DFT results

crystal, symmetry, case, theory, shear modulus μ [GPa], elastic modulus (E) [GPa], experiment
Ti4PN3, P63/mmc, -, r2SCAN meta-GGA, 169, 414, -
InBa2Li2, C2/c, -, r2SCAN meta-GGA, 7, 18, -
SnMn2CaO6, P21, -, r²SCAN+U, 91, 235, -
Zn2Au4Pa3, C2/m, -, r²SCAN+rVV10, 65, 166, -
Zr4MoC4, I4/m, -, r2SCAN meta-GGA, 140, 342, -
PtNaKTe2, Cmc21, -, r²SCAN+rVV10, 14, 35, -
AgSmO2, R-3m, -, r2SCAN meta-GGA, 27, 75, -
Ag3Pd6Ge, P21/m, -, r2SCAN meta-GGA, 38, 104, -
Nb4Sr3O12, Im-3m, -, r2SCAN meta-GGA, 102, 255, -
zinc blende magnesium telluride, -, -, r2SCAN meta-GGA, 14, 37, -
MnSi2O6, P42/mnm, -, r²SCAN+U, 190, 467, -
TiV2C3, C2/m, -, r2SCAN meta-GGA, 220, 531, -
BaAs2S4, P1, -, r²SCAN+rVV10, 8, 22, -
NiKSbO4, C2, -, r²SCAN+U, 35, 92, -
PrKTe2, R-3m, -, r²SCAN+rVV10, 19, 46, -
Li2SrHfF8, I-4, no spin, r²SCAN+U, 28.6, 76.2, -
Sn2Pb2Nd5, Cmce, -, r2SCAN meta-GGA, 26, 66, -
lithium iodide (LiI), P63/mmc, -, r²SCAN+rVV10, 13, 34, "LiI (NaCl structure, Fm-3m): Young's modulus = 27.45 GPa (polycrystal, 298 K, Voigt-Reuss-Hill average of single-crystal constants, from single-crystal elastic constants); LiI (rock salt, Fm-3m): shear modulus = 10.89 GPa (single crystal, 295 K, Hill average of single-crystal constants, ultrasonic pulse)"
CsSmO2, P63/mmc, -, r2SCAN meta-GGA, 40, 102, -
CuAsTe, Pnma, -, r2SCAN meta-GGA, 23, 62, -
AlV4SiC2, P-6m2, -, r2SCAN meta-GGA, 134, 328, -
Cu3CaS3, R-3, -, r2SCAN meta-GGA, 30, 79, -
InMnCu2, Fm-3m, -, r2SCAN meta-GGA, 37, 101, -
TmBCO (Ba2TmCu3O7), Pmmm, -, r2SCAN meta-GGA, 66, 168, -
hexagonal gallium phosphide, -, -, r²SCAN+rVV10, 57, 141, "GaP (zincblende, F-43m): shear modulus = 58 GPa (isotropic polycrystal average), Young's modulus = 142.9 GPa (isotropic polycrystal average)"
Ga2BiS4, P4/nnc, -, r2SCAN meta-GGA, 20, 47, -
Sn4Se4I, I4/m, -, r²SCAN+rVV10, 15, 39, -
Ca10Sb4O3, I4/mmm, -, r²SCAN+rVV10, 35, 86, -
Fe3ZrGe2, Pmmn, -, r2SCAN meta-GGA, 49, 130, -
CaCrO4, I41/amd, -, r²SCAN+U, 31, 82, -
FeAg2SiSe4, Pmn21, -, r2SCAN meta-GGA, 16, 43, -
TiCuTlS3, P21/m, -, r²SCAN+rVV10, 20, 52, -